formula; symmetry; functional; reflectance at 450 nm [%]; reflectance at 550 nm [%]; reflectance at 633 nm [%]; reflectance at 650 nm [%]
TaSb₂; No. 140; r2SCAN; 50; 52; 51; 51